formula & symmetry & case & functional & remark & result \\
\hline
lithia (Li2O) & P4_2/mnm, tetragonal & (001) facet, 9.2 Å film & HSE06 & - & VBM depth below vacuum 5.79 eV \\
(001) ZrSi2O6 surface & C2/c, monoclinic & 7.6 Å film & HSE06 & - & VBM depth below vacuum 7.65 eV \\
CuSiO3 & Pmma & Cd substituting for Cu, 1 in 8 & rVV10 & not the ground state & total magnetic moment per cell 7 μB; maximum site-projected spin moment 0.670 μB \\
SrAg2AlSe4 & I222 & (001) surface, 3.9 Å film & PBEsol & - & electronic density of states near the Fermi level (within about 0.2 eV) 0.703 states/eV per atom \\
PtSn2S6 & C2/m, monoclinic & isolated sheet, 2 layers & HSE12 & - & computed min. direct gap 2.992 eV; direction-averaged hole mass mh (harmonic mean) 0.541 m_e \\
Pt2ZrMg3 & Pmc2_1, orthorhombic & - & r²SCAN & - & electronic density of states near the Fermi level (within about 0.4 eV) 0.483 states/eV per atom \\
Pt2Mo5Ti & P-4m2, tetragonal & neutral V_Ti, 32-atom cell, from the pure elements & r²SCAN+D3(BJ)+SOC & doubtful: it includes the strain energy of another functional's geometry & energy of formation 3.75 eV \\
PdNi5PtGe4 & P3m1 & - & r²SCAN & - & electronic density of states near the Fermi level (within about 0.4 eV) 0.524 states/eV per atom \\
Ta6Nb5 & C2/m & (001) surface, 12.4 Å film & HSE06 & doubtful: it includes the strain energy of another functional's geometry & surface energy 2.84 J/m^2 \\
Y4ScSe7 & Cm & S substituting for Se (site 5 of 7), 1 in 21 & r²SCAN+SOC & - & electronic density of states near the Fermi level (within about 0.4 eV) 0.218 states/eV per atom \\
ordered Hf2Sn0.5Ge0.5 & P4/mcc, tetragonal & - & r²SCAN & - & electronic density of states near the Fermi level (within about 0.4 eV) 0.426 states/eV per atom \\
SnCuScSe2Te & Cmcm, orthorhombic & - & PET-OMat-S (machine-learned potential) & - & enthalpy of formation -0.77 eV per atom \\
AlCuPt2 & I4/mmm, tetragonal & - & r²SCAN+SOC & - & electronic density of states near the Fermi level (within about 0.2 eV) 0.236 states/eV per atom; average Fermi velocity 9.470 10⁵ m/s \\
ZrAg2K2Te4 & C222, orthorhombic & Nb_Zr, 1 in 4 & HSE06 & doubtful & computed maximum gap around the Fermi energy 1.012 eV \\
Sr4MgZnSb4 & Cm & - & HSE06 & - & computed band gap 1.09 eV \\
Rh3RuCa2Si4 & P-4m2, tetragonal & - & r²SCAN & - & electronic density of states near the Fermi level (within about 0.4 eV) 0.365 states/eV per atom \\
ZnHgCdMgS4 & I-4, tetragonal & - & PBEsol & - & bulk modulus B0 64 GPa \\
Ni4CrZr & F-43m, cubic & - & HSEsol & not the ground state & electronic density of states near the Fermi level (within about 0.4 eV) 0.435 states/eV per atom; electron spin polarization in an energy window around EF -9.82 %; maximum site-projected spin moment 3.844 μB \\
TaNiGa & P31m & Sn substituting for Ga, 1 in 9 & r²SCAN & - & electronic density of states near the Fermi level (within about 0.4 eV) 0.558 states/eV per atom \\
V2MgO2F8 & - & isolated sheet & PBEsol & - & computed maximum gap around the Fermi energy 3.439 eV; computed energy of the lowest unoccupied state relative to the highest occupied state 3.439 eV \\
Pt4Sr3BaTe4 & C2/m, monoclinic & - & HSE06 & - & enthalpy of formation -1.29 eV per atom \\
TaCa3N3 & Cmcm, orthorhombic & neutral Ar_i, 28-atom cell & r²SCAN & - & maximum change in position of a host atom 0.243 angstrom \\
(11-20) NiIr2Ru3 surface & P3m1, trigonal & 6.7 Å film & r²SCAN & - & surface energy 3.26 J/m^2 \\
Ta2Mo6Se15Cl & Cm & - & optB88-vdW & - & electronic density of states near the Fermi level (within about 0.4 eV) 0.380 states/eV per atom \\